DFT results

Formula  Symmetry  Functional  Largest atomic spin magnetic moment [μB]
manganese bismuth telluride MnBiTe3  #12  rev-vdW-DF2  2.919